Within RPBE, the O_S–Ti_Mo pair in 2H-moly disulfide (2H, expt. lattice constants, q = -2, Cs defect symmetry) is found to have a d(O–Ti) at the defect of 2.041 Å.